DFT results

At the DFT (r2SCAN) level, CaMgCu4 (F-43m, No. 216) shows a mean energy for a set of vacant lattice sites of 0.99 eV.